Simulation summary

amorphous In-Ga-Zn oxide (In:Ga:Zn = 10:1:1), O atom (bonded to 2 In and 1 Ga; 2.59 Å from the defect) at interstitial H (charge -1; as H on metal; nearest metals In at 1.9 Å, In at 2.1 Å, Ga at 2.3 Å, Ga at 2.6 Å and In at 2.8 Å); r²SCAN (remark: such values missed their lab check; a learned potential made the glass; usually not the lowest form at this charge); quadrupole coupling C_Q of ¹⁷O: 4.63 MHz; field-gradient asymmetry η: 0.09
HfZrO4 (space group Pc), F on O's site next to La on Zr's site, polar orthorhombic phase, Hf and Zr in alternate (001) planes, charge +1, spin 1/2, on the O site with 2 Hf and 1 Zr at a mean 2.11 Å, about C1 symmetry, nucleus: O with 1 O at 2.07 Å, 1 Hf at 2.09 Å, 1 Zr at 2.12 Å and 1 La at 2.32 Å, with the most spin; r2SCAN on HSE06 geometries (remark: a lower, rearranged state exists; in a test radical the isotropic part was over 25% off the all-electron value); isotropic ¹⁷O hyperfine coupling a: -83.5 MHz; axial ¹⁷O hyperfine coupling b (A∥ = a + 2b): -80.9 MHz
α-quartz SiO2 (space group P3221), Ga on Si's site next to Ga on Si's site, charge -1, spin 1/2, about C1 symmetry, nucleus: O with 1 Si at 1.59 Å and 1 Ga at 1.78 Å, 2.84 Å from the atom with the most spin; r2SCAN on HSE06 geometries (remark: in a test radical the isotropic part was over 25% off the all-electron value); isotropic ¹⁷O hyperfine coupling a: -6.87 MHz; axial ¹⁷O hyperfine coupling b (A∥ = a + 2b): -6.17 MHz
Rh in place of one Si atom 1.9 Å below the Si-terminated NbSi2(10-12) surface; BEEF-vdW on rescaled rev-vdW-DF2 geometries (remark: the same calculation in rev-vdW-DF2 missed its lab check on pure metals); substitution energy (Rh taken from solid Rh, Si returned to solid Si): 0.91 eV; segregation energy (from the like site 4.1 Å deep, negative if this site is favored): -0.48 eV
rhombohedral lanthanum aluminate, migration of the Ca interstitial, path: the lowest for long-range travel along one line, charge +2; HSE (remark: rough, as the host's stress is far from linear; a rival form or path lies close; an unconfirmed saddle; not checked against measurements); migration volume (positive if pressure raises the barrier): 3.5 Å³; slope of the migration barrier with tensile biaxial strain in the (001) plane: -266 meV/%; slope of the migration barrier with tensile strain under uniaxial stress along [100] (minimum over orientations): -270 meV/%; slope of the migration barrier with tensile strain under uniaxial stress along [100] (maximum over orientations): 84 meV/%
Ir(111)-(2×2)-O (fcc hollow, 1/4 ML), band of the skeletal bend at C bonded to three C and Pt (mixed with the Pt-C stretch of CH bonded to two C, Ir and Pt; the lower in wavenumber of 2 such; one mode per cell) at the reacting site after the step Pt(MeCp)Me3 → C9H15Pt* + H* (Pt(MeCp)Me3 dissociates at a C-H bond of the ring's methyl), 1.0 nm² cell; GGA-PBEsol (remark: such values missed their lab check in r2SCAN+rVV10; the product may have lower forms); harmonic wavenumber: 372 cm-1
CNH2* → NH2* + C* on Al/Cu-terminated θ-CuAl2(101); optB88-vdW//rev-vdW-DF2 (remark: not checked against measurements; the surface itself rearranges); reaction energy (each species adsorbed separately): -0.82 eV
Ga-Zn-O in the amorphous phase (Ga:Zn at. ratio 1:1), Ga atom (bonded to 4 O; 3.52 Å from the defect) at interstitial H (charge -1; as a hydroxyl; nearest metals Ga at 2.4 Å, Ga at 2.6 Å, Zn at 2.7 Å, Ga at 2.8 Å and Ga at 2.8 Å); HSE06 on r2SCAN geometries (remark: such values missed their lab check; a learned potential made the glass; metals trap two of the electrons); quadrupole coupling C_Q of ⁷¹Ga: 12.4 MHz
W-site Pt in amorphous Ta40W35Si25, mean over sites; r²SCAN (remark: not checked against measurements; a learned potential made the glass; only 1 site gave a value; sites were chosen for an easy hop of the host's atom); binding energy to a neighbouring W vacancy (positive if they attract): 0.33 eV; barrier to hop into a neighbouring W vacancy: 2.49 eV; activation energy of the vacancy hop relative to W's own (barrier difference less binding): -0.61 eV
gas-phase formation of SiBr(CH3)3 and Al(CH3)2Br from SiBr2(CH3)2 and Al(CH3)3 via ligand exchange; ωB97M-V//ωB97X-D3(BJ) (remark: not checked against measurements); activation enthalpy at 298 K (from separated reactants, singlet path): 84.1 kJ/mol
amorphous In-Zn oxide (In:Zn = 5:1), Zn atom (neighbours O at 2.03, 2.09, 2.10 and 2.15 Å; H at 1.76 Å; nearest metal Zn at 2.79 Å; 1.76 Å from the defect) at interstitial H (charge -1; as H on metal; nearest metals Zn at 1.8 Å, In at 2.0 Å, In at 3.3 Å, In at 3.3 Å and In at 3.4 Å); r²SCAN (remark: such values missed their lab check; a learned potential made the glass; usually not the lowest form at this charge); quadrupole coupling C_Q of ⁶⁷Zn: 12.0 MHz; field-gradient asymmetry η: 0.08
intermediate no. 3 in the aqueous reaction of the HF2⁻ anion that cleaves the Sn-O bond of Sn(OH)3-OSn(OH)3, a SnO2 cluster model, no further explicit waters, etchant at 1 mol/L, a path on which the metal first binds the new group; at this point: with the bond whole and a new group other than water on the metal; B3LYP-D4/C-PCM; Sn-O distance (bond to the leaving group): 2.127 Å
cleavage of the Si–N bond of Si(NH2)2-NH in cyclic Si(NH2)2NH(SiH2NH)3, a cluster model for silicon nitride, by aqueous HF2⁻, 3 further explicit waters, etchant at 1 mol/L, associative path; LC-ωPBE-D3(BJ)/SMD//B3LYP-D4 (remark: this method missed its lab check; the change with temperature is unreliable; probably overstates the barrier, as another protonated group would leave first; ωB97M-V's Si-N barriers are far below those from measured etch rates); log10 of the Eyring rate per bond in s⁻¹ (80 °C, 1 mol/L of etchant): 4.0
ordered Ga0.875Al0.125As (space group F-43m, no. 216), interstitial Zn, an ordered alloy; r²SCAN (remark: the spin is unsure; a lower state may be missing); unpaired electrons (charge +2): 0.0; unpaired electrons (charge +1): 1; unpaired electrons (charge 0): 0.0; local moment on the Zn atom (charge +1, in its PAW sphere): 0.22 μB
clean wz-ZnO(10-10) surface, ordered monolayer of the carboxylic acid C7HF5O2 (R-COOH → RCOO* + H*, R = pentafluorophenyl, H* on a surface anion), 2.98 molecules per nm², 1 per cell; r2SCAN+rVV10 on rev-vdW-DF2 geometries (remark: not checked against measurements); reaction energy per molecule (from the uncoated surface and the gas, negative if favourable): -3.07 eV
gas-phase dissociation CoCp(PMe3) → CoCp + PMe3; ωB97M-V//ωB97X-D3(BJ) (remark: not checked against measurements); bond dissociation energy at 0 K: 1.86 eV
the reaction HI* → H* + I* on Mo(110) precovered with 3.6 PF3 per nm², 1.12 nm² cell; harmonic transition-state theory on optB88-vdW//rev-vdW-DF2 (remark: the same calculation in rev-vdW-DF2 missed its lab check on clean surfaces' barriers; the saddle is mainly another motion than the bond's breaking); log10 of the forward rate constant in s⁻¹ (200 °C): 12.3; log10 of the forward rate constant in s⁻¹ (300 °C): 12.3; log10 of the forward rate constant in s⁻¹ (400 °C): 12.4; log10 of the backward rate constant in s⁻¹ (300 °C, per site at unit coverages): -7.7
amorphous Ga-Zn oxide (Ga:Zn = 5:1), O atom (bonded to 1 Ga and 2 Zn; 3.17 Å from the defect) at an O vacancy with one H 2.1 Å away (charge -1; as H on metal; the missing O was bonded to 3 Ga; the metals nearest to the vacant site are Ga at 1.5 Å, Ga at 1.6 Å, Ga at 2.1 Å, Ga at 3.2 Å and Zn at 3.3 Å); LAK on r2SCAN geometries (remark: such values missed their lab check; a learned potential made the glass; metals trap two of the electrons); quadrupole coupling C_Q of ¹⁷O: 4.73 MHz
a free-standing (010) film of 6 cation layers cut from polar orthorhombic (Pca21) HfO2, polar axis c, 2×1 cell, bare, doped with 2 La for Hf and 1 O vacancy per 53 Å² cell, dopants in the middle layers; LDA on r2SCAN+rVV10 geometries (remark: not checked against measurements; includes the doped film's leaving its phase); solution energy (taking up hexagonal La2O3 and giving off monoclinic HfO2): -0.403 eV per La
isolated W adatom on Cu(111) whose top layer contains Mo at a fraction of 1/4; RPBE (remark: not checked against measurements; a lower route may have been missed; a lower site may have been missed; the adatom is metastable, as it's lower once it enters or rearranges the surface; it may sink or react before it hops; the adatom is partly embedded, or the surface buckles under it; the added element's arrangement is assumed); hopping diffusion barrier in the easiest direction: 0.492 eV
near-interfacial oxygen vacancy in the Al2O3/In0.5Ga0.5As(110) system, 2.5 Å into the amorphous Al2O3 from interface 2, the lower (110) face of In0.5Ga0.5As against Al2O3, at a site bonded to 3 Al; HSE (remark: one site in one model); net spin moment (charge state 0): 0.00 μB; shortest distance across the vacancy, Al-Al (charge state 0): 2.66 Å
clean TiN(100), etch step *NH2 + *NH → *N + NH3(g) (NH3 forming from NH2 and a neighbouring NH; once the site has reacted with 3 HF), 1.16 nm² cell; r2SCAN+rVV10 (remark: not checked against measurements; other bonds change too; the initial surface may have a lower form; the reference surface relaxed to a lower form); reaction energy (to the separated products, at the best site found): 0.63 eV
a-HfO2 with 6.7 F/nm², ligand transfer F* + Ga(CH3)3 → CH3* + GaF(CH3)2, which hands CH3 to a top Hf atom (originally bonded to 5 F and 1 O), 1.19 nm² cell; ωB97M-V//r2SCAN+rVV10 (remark: r2SCAN+rVV10 missed its lab check on barriers; a higher saddle may lie on the way; a lower path may exist; one patch of a glass that a learned potential made; the barrier may be largely the molecule's release from another site; the saddle may be that of another motion; the surface is metastable, as it has a lower form); activation barrier (from the adsorbed state): 1.57 eV; transition-state energy (relative to the separated reactants): 0.60 eV; reverse barrier (from the adsorbed products): 1.25 eV
CH2CCHC* → CHCCHC* + H* on Rh(100); RPBE//rev-vdW-DF2 (remark: not checked against measurements); reaction energy (each species adsorbed separately): -0.36 eV